r2SCAN predicts that the (111) facet of CrGa₄ [Im-3m] (no spin) has a work function Φ of 4.35 eV. r2SCAN predicts that the (105) facet of Pd₂Cu [I4/mmm] has a work function Φ of 4.97 eV.